formula, symmetry, method, result
BaPtH₆, R3̄m, r2SCAN, volume 11.9 Å³/atom
Tl₃S₂, Pm, r2SCAN+rVV10, calculated density 7.76 g cm⁻³; ΔE vs. competing phases 19 meV per atom; crystal binding energy relative to isolated atoms 3.01 eV atom⁻¹
alpha-neodymium(III) sulfide, -, AMSET (on r2SCAN's bands), electron mobility (μe) of the cell's absorber 71.9 cm2/V·s; μp in the cell 23.9 cm2/V·s
Fe₅Ni₇, C2/m, r2SCAN, maximum local magnetic moment 3.01 μB; μ_0M_s 1.68 T; magnitude of the spin polarisation of the Fermi-level density of states 57 %; energy change from FM to the most stable non-FM ordering 65 meV per magnetic atom